First-principles data

| Compound | System | Functional | Remark | IE of occupied level 20, numbered from the top with degenerate levels merged [eV] | IE of occupied level 21, numbered from the top with degenerate levels merged [eV] | IE of occupied level 22, numbered from the top with degenerate levels merged [eV] | IE of occupied level 23, numbered from the top with degenerate levels merged [eV] |
|---|---|---|---|---|---|---|---|
| gaseous InCl2(NEtMe) | name: dichloro(ethylmethylamido)indium | G0W0@ωB97X-D3(BJ)//ωB97X-D3(BJ) | not checked against measurements | 25.5 | 25.8 | 25.9 | 28.0 |